Compound; Space group; Method; Field gradient Vzz (La) [×10²¹ V/m²]; Field gradient's asymmetry (La); Quadrupole coupling size (La) [MHz]; Highest NQR line (La) [MHz]; Field gradient Vzz (Ga) [×10²¹ V/m²]; Field gradient's asymmetry (Ga)
LaMg₄Ga₂; Cmmm; r2SCAN; 6.22; 0.06; 31.0; 6.63; 2.55; 0.28